Task: estimate the r2SCAN+rVV10 result for Fe replacing W in 2H-tungsten(IV) selenide.
Answer: local moment on the Fe atom (charge -2, in its PAW sphere) 2.86 μB and local moment on the Fe atom (charge -3, in its PAW sphere) 3.37 μB